1. LaAu2Cd [Fm-3m]: rev-vdW-DF2 (remark: doubtful: it includes the strain energy of another functional's geometry) formation energy -0.68 eV per atom